DFT results

CuNbO3F (P-1) | r2SCAN+U | largest site-resolved magnetic moment 0.73 μB | magnetization 0.00 T | E(lowest non-FM order) − E(FM) -2 meV per magnetic atom
Ti2GaC MAX phase(0001) surface | PBEsol | surface formation energy 2.22 J m-2